DFT results

formula	space group	theory	remark	result
SnIn₂Pt₂PdY₃	Amm2	r2SCAN	metallic, and in good metals electrons carry most of the heat	K/G 2.36; longitudinal sound velocity vL 4.22 km/s; transverse elastic wave velocity vt 2.20 km/s; Debye sound velocity vD 2.46 km/s; Debye temperature θD 263 K; theoretical minimum κL 0.62 W m⁻¹ K⁻¹
C₁₀H₆CuN₄O₄	P2₁/c	r2SCAN+rVV10	-	shortest C–H distance 1.08 Å; shortest C–O distance 1.23 Å; shortest C–N distance 1.32 Å; shortest Cu–O distance 1.95 Å
CdPb₄Te₅	I4/mmm	r2SCAN+rVV10	-	shortest Cd–Te distance 2.98 Å; shortest Pb–Te distance 3.11 Å
La6NiGe2S14	P3	r2SCAN	-	pressure derivative of the band gap -19.3 meV/GPa; computed ∂Eg/∂(ln V) 1.22 eV; computed change in the smallest direct energy gap per unit volumetric strain 1.21 eV; logarithmic volume derivative of the magnetic moment -0.02; bulk modulus (K) 63.2 GPa
Cs₂P₃Se₆	P2₁/c	r2SCAN+rVV10	-	shortest P–Se distance 2.13 Å; closest P–P contact distance 2.23 Å; shortest Cs–P distance 3.51 Å; shortest Cs–Se distance 3.64 Å
cotunnite-type SnCl₂	Pnma	r2SCAN+rVV10	-	mean Bader effective charge QB of Sn 1.35 e; mean Bader effective charge QB of Cl -0.68 e
RhAuF₅	C2/c	r2SCAN	-	electron effective mass 7.30 m_0
Co₆OF₁₁	P1	r2SCAN+U	-	O local moment 0.36 μB